GGA-PBEsol gives La2Pd2Cu (Immm) an atomic volume of 21.4 Å³ per atom.